Simulation summary

Compound	Symmetry	Theory	Result
MgZn2S3	Cmc21	r2SCAN+rVV10	lattice thermal conductivity along the most conductive direction at room temperature (BTE, r2SCAN) 17.01 W m-1 K-1
Zn3SeS2(33-1) surface	No. 9	r²SCAN	specific surface energy 0.50 J m⁻²
Li4InSbO6	No. 5	r²SCAN	electronic contribution to the dielectric constant from r2SCAN 3.40
defect-spinel Al2S3	-	HSE	cell volume per atom 18.5 Å^3/atom